Within PBEsol+DMFT, GaFe₂CrC (P4/mmm, No. 123) is found to have a long-time d-shell moment in the paramagnet (maximum over sites) of 1.287 Bohr magnetons and a max. instantaneous d moment of 2.346 Bohr magnetons.
Within PBEsol+DMFT, AlVSc₂O₆ (R3, No. 146) is found to have a long-time d-shell moment in the paramagnet (maximum over sites) of 1.927 Bohr magnetons and a max. instantaneous d moment of 2.139 Bohr magnetons.
A neutral Hf vacancy defect (site 1 of 3) in TiHf₅C₂N₄ (P3̄m1, No. 164) (36-site supercell) was studied in PBEsol+DMFT, where its long-time d-shell moment in the paramagnet (maximum over sites) equals 0.056 Bohr magnetons and its max. instantaneous d moment equals 1.433 Bohr magnetons.
Al₄FeSc₂Ge₂(100) (I4/mmm, No. 139) (d_slab = 6.0 Å) was studied in PBEsol+DMFT, where its long-time d-shell moment in the paramagnet (maximum over sites) equals 0.692 Bohr magnetons, its max. instantaneous d moment equals 1.818 Bohr magnetons and its quasiparticle mass enhancement equals 1.321.
Ni substituting for Cu in MgCu2SiSe4 (Pmn21) (1 in 8) was studied in PBEsol+DMFT, where its long-time d-shell moment in the paramagnet (maximum over sites) equals 0.951 Bohr magnetons and its max. instantaneous d moment equals 1.033 Bohr magnetons.
Within PBEsol+DMFT, titanium monosulfide (TiS) (P6̄m2, No. 187) is found to have a long-time d-shell moment in the paramagnet (maximum over sites) of 0.063 Bohr magnetons, a max. instantaneous d moment of 1.581 Bohr magnetons and a quasiparticle mass enhancement of 1.196.
Within PBEsol+DMFT, BiCr₄Se₈ (R3̄m, No. 166) is found to have a long-time d-shell moment in the paramagnet (maximum over sites) of 3.268 Bohr magnetons and a max. instantaneous d moment of 3.491 Bohr magnetons.
RhFeS₄(010) (P2₁/c, No. 14) (d_slab = 5.5 Å) was studied in PBEsol+DMFT, where its long-time d-shell moment in the paramagnet (maximum over sites) equals 0.477 Bohr magnetons, its max. instantaneous d moment equals 1.622 Bohr magnetons and its quasiparticle mass enhancement equals 1.509.
Within PBEsol+DMFT, Hg substituting for Na in juangodoyite Na2CuC2O6 (P21/c) (1 in 8) is found to have a long-time d-shell moment in the paramagnet (maximum over sites) of 0.877 Bohr magnetons and a max. instantaneous d moment of 0.953 Bohr magnetons.
A neutral Fe vacancy defect (8-fold site) in GaFe₈ (I4/mmm, No. 139) (27-site supercell) was studied in PBEsol+DMFT, where its long-time d-shell moment in the paramagnet (maximum over sites) equals 2.204 Bohr magnetons and its max. instantaneous d moment equals 2.594 Bohr magnetons.
Within PBEsol+DMFT, NiMnSc₂O₆(010) (P2₁/c, No. 14) (d_slab = 5.3 Å) (remark: not the ground state) is found to have a long-time d-shell moment in the paramagnet (maximum over sites) of 2.892 Bohr magnetons and a max. instantaneous d moment of 3.100 Bohr magnetons.
Substitutional vanadium in face-centered tetragonal indium (1/32 substitution) was studied in PBEsol+DMFT, where its long-time d-shell moment in the paramagnet (maximum over sites) equals 3.452 Bohr magnetons and its max. instantaneous d moment equals 3.615 Bohr magnetons.
niobium gallium carbide MAX phase was studied in PBEsol+DMFT, where its long-time d-shell moment in the paramagnet (maximum over sites) equals 0.047 Bohr magnetons and its max. instantaneous d moment equals 1.692 Bohr magnetons.
Within PBEsol+DMFT, RuTa₂ (I4/mmm, No. 139) is found to have a long-time d-shell moment in the paramagnet (maximum over sites) of 0.158 Bohr magnetons, a max. instantaneous d moment of 1.517 Bohr magnetons and a quasiparticle mass enhancement of 1.132.
Au₃RhMn₄Sb₄ (P4̄3m, No. 215) was studied in PBEsol+DMFT, where its long-time d-shell moment in the paramagnet (maximum over sites) equals 3.990 Bohr magnetons and its max. instantaneous d moment equals 4.065 Bohr magnetons.
Co₄IrTa (F4̄3m, No. 216) was studied in PBEsol+DMFT, where its long-time d-shell moment in the paramagnet (maximum over sites) equals 0.596 Bohr magnetons and its max. instantaneous d moment equals 1.545 Bohr magnetons.
Fe substituting for Cr in AlCr₂VB₄ (Pmmm, No. 47) (1/8 substitution) was studied in PBEsol+DMFT, where its long-time d-shell moment in the paramagnet (maximum over sites) equals 0.323 Bohr magnetons and its max. instantaneous d moment equals 1.883 Bohr magnetons.
Co₈Mo(001) (I4/mmm, No. 139) (d_slab = 3.5 Å) was studied in PBEsol+DMFT, where its long-time d-shell moment in the paramagnet (maximum over sites) equals 0.939 Bohr magnetons, its max. instantaneous d moment equals 1.845 Bohr magnetons and its quasiparticle mass enhancement equals 2.850.
Pd6BiO8 (Fm-3m) was studied in PBEsol+DMFT, where its long-time d-shell moment in the paramagnet (maximum over sites) equals 0.042 Bohr magnetons and its max. instantaneous d moment equals 0.866 Bohr magnetons.
Within PBEsol+DMFT, HfFe₂F₈(110) (I4̄2m, No. 121) (d_slab = 7.0 Å) is found to have a long-time d-shell moment in the paramagnet (maximum over sites) of 3.932 Bohr magnetons and a max. instantaneous d moment of 3.941 Bohr magnetons.
Within PBEsol+DMFT, Be substituting for Sn (site 1 of 2) in iron distannide (FeSn₂) (Fmmm, No. 69) (1/24 substitution) is found to have a long-time d-shell moment in the paramagnet (maximum over sites) of 1.422 Bohr magnetons and a max. instantaneous d moment of 2.132 Bohr magnetons.
MnPd2Ga (I4/mmm) was studied in PBEsol+DMFT, where its long-time d-shell moment in the paramagnet (maximum over sites) equals 3.869 Bohr magnetons and its max. instantaneous d moment equals 3.964 Bohr magnetons.
FeCoNiB3 (Cm) was studied in PBEsol+DMFT, where its long-time d-shell moment in the paramagnet (maximum over sites) equals 0.746 Bohr magnetons and its max. instantaneous d moment equals 1.822 Bohr magnetons.
Mn2AuC (P63/mmc) was studied in PBEsol+DMFT, where its long-time d-shell moment in the paramagnet (maximum over sites) equals 2.486 Bohr magnetons and its max. instantaneous d moment equals 2.940 Bohr magnetons.
Within PBEsol+DMFT, a sheet of NbSn2S6 (R-3) (1 layer) is found to have a long-time d-shell moment in the paramagnet (maximum over sites) of 0.210 Bohr magnetons, a max. instantaneous d moment of 1.655 Bohr magnetons and a quasiparticle mass enhancement of 1.125.
Within PBEsol+DMFT, Fe substituting for Si in orthorhombic zinc silicon nitride (Pna2₁, No. 33) (doped with 12.5% iron) is found to have a long-time d-shell moment in the paramagnet (maximum over sites) of 3.794 Bohr magnetons and a max. instantaneous d moment of 3.928 Bohr magnetons.
Within PBEsol+DMFT, Cr substituting for vanadium (site 1 of 2) in V₂W₂S₇Se (P1, No. 1) (1/4 substitution) is found to have a long-time d-shell moment in the paramagnet (maximum over sites) of 1.194 Bohr magnetons and a max. instantaneous d moment of 2.241 Bohr magnetons.
Within PBEsol+DMFT, the (110) surface of Hf2MnRh (P4/mmm) (8.9 Å film) is found to have a long-time d-shell moment in the paramagnet (maximum over sites) of 1.997 Bohr magnetons, a max. instantaneous d moment of 2.619 Bohr magnetons and a quasiparticle mass enhancement of 2.554.
Al substituting for Cr in WCrN₂ (Cm, No. 8) (1/8 substitution) was studied in PBEsol+DMFT, where its long-time d-shell moment in the paramagnet (maximum over sites) equals 2.351 Bohr magnetons and its max. instantaneous d moment equals 2.787 Bohr magnetons.
Within PBEsol+DMFT, the (110) surface of Ti2TaZn (P4/mmm) (9.1 Å film) is found to have a long-time d-shell moment in the paramagnet (maximum over sites) of 0.362 Bohr magnetons, a max. instantaneous d moment of 1.724 Bohr magnetons and a quasiparticle mass enhancement of 1.204.
Within PBEsol+DMFT, CoIrZr (Imma, No. 74) is found to have a long-time d-shell moment in the paramagnet (maximum over sites) of 0.313 Bohr magnetons, a max. instantaneous d moment of 1.512 Bohr magnetons and a quasiparticle mass enhancement of 1.309.
A neutral Gd vacancy in GdFe2 (Fd-3m) (24-atom cell) was studied in PBEsol+DMFT, where its long-time d-shell moment in the paramagnet (maximum over sites) equals 1.462 Bohr magnetons and its max. instantaneous d moment equals 2.221 Bohr magnetons.